First-principles data

compound, space group, system, functional, remark, result
BaTiO2S, No. 123, under 5 GPa, PBE+U, -, volume 16.1 Å³ per atom
GeSSe, -, "2D slab, +0.8% in-plane biaxial strain", RPBE+D3, -, "energy relative to the unstrained cell 1.431 meV/atom; mean in-plane stress, positive in tension 0.793 N/m"
SnPbSi6, R3m, -, MACE-MPA-0 (machine-learned potential), -, elastic constant C44 22.04 GPa; Poisson's ratio (Hill average) 0.328; longitudinal speed of sound in a polycrystal 4.663 km/s; transverse speed of sound in a polycrystal 2.360 km/s; elastic Debye temperature 272.0 K
KCrF4, Fd-3m, -, PBE+U, -, energy of formation -2.73 eV per atom
NbN, I41md, "-2.25% biaxial strain in the (001) plane, other dimensions held", DFT-PBE, -, lowest optical phonon at the zone centre (negative if imaginary) 225.7 cm⁻¹
WMoS4, No. 164, -3% isotropic strain within the (0001) plane, GFN1-xTB (tight binding), doubtful: it relaxed to a cell whose proportions differ from the given one's by over 8%, volume 16.4 Å³ per atom
CdNi2Nb2O9, Cmc21, -, PBE+U, -, net moment 0.14 μB per atom
TaTiMoP3, No. 156, -, DFT-PBEsol, -, volume 14.8 Å³ per atom
Bi2Sb2Se3Te3, Pm, -1% biaxial strain in the (001) plane, PBE+D3(BJ), -, "energy relative to the unstrained cell 1.374 meV/atom; mean in-plane stress, positive in tension -0.731 GPa"
HfSTe, -, "2D slab, +0.5% in-plane biaxial strain", DFT-PBE, -, lowest optical phonon at the zone centre (negative if imaginary) 85.45 cm⁻¹
YbZnS2, No. 166, -, DFT-PBE, 4f levels left out, hole mass (harmonic mean over directions) 0.511 m_e
Ni2AlFe, No. 123, -, DFT-PBE, -, volume 11.8 Å³ per atom
Nb2Mo5, Fmmm, -2% uniaxial strain along [100], CHGNet 0.3.0 (machine-learned potential), -, "energy relative to the unstrained cell 2.981 meV/atom; uniaxial stress, positive in tension -3.121 GPa"
Sn4Se4TeS3, -, 2D slab, DFT-PBE, -, ionization potential 5.93 eV
Si2O3H2, No. 148, uniaxial [0001] strain of +1.2%, rev-vdW-DF2, doubtful, hole mass (harmonic mean over directions) 7.061 m_e
ottemannite Sn2S3, Pnma, "+3% biaxial strain in the (010) plane, other dimensions held", HSEsol, -, theoretical smallest direct gap 1.379 eV